{"compound": "SiO₂ on (001)-oriented Si", "system": "Si dangling bond (backed by three Si, a model of the Pb1 centre) with B in place of the Si near the interface, at a depth of 0.7 Å in the Si from interface 2", "method": "hybrid DFT (HSE06)", "remark": "one site in one model; shallow levels aren't counted", "most stable defect charge state with the Fermi energy at the top of the silicon valence band [e]": 0.00, "stable charge q with the Fermi energy at the bottom of the Si conduction band [e]": -1}